According to PBE0-D3(BJ)//ωB97X-D3(BJ), the gas-phase ligand exchange Ir(CH3)3F3 + Al(CH3)3 → Ir(CH3)4F2 + Al(CH3)2F (remark: not checked against measurements; part of the path wasn't followed, so the barrier may be higher; strong spin-orbit coupling is left out) has a transition-state enthalpy at 298 K (relative to the separated reactants, doublet path) of -67.8 kJ/mol.
According to r2SCAN+rVV10, a single indium atom on the (111) face of iridium (remark: this method missed its lab check on barriers) has a surface migration energy by the hopping mechanism, easiest direction of 0.064 eV.
According to optB86b-vdW on r2SCAN geometries, Ta$_\text{i}$ migration in NiSi$_2$ (Fm$\bar{3}$m, no. 225) (remark: not checked against measurements; a lower path may be missing) has a migration barrier in all three dimensions of 4.83 eV and a dissolution energy of Ta at the rate-limiting saddle point (reference: bulk tantalum) of 5.25 eV.
According to r²SCAN, TiAl (P4/mmm) (L10 structure, in hydrostatic tension) (remark: run without spin, though a magnetic state lies lower at the highest stress) has a minimum Christoffel stiffness over all directions and polarisations (14% mean linear strain) of 19.9 GPa.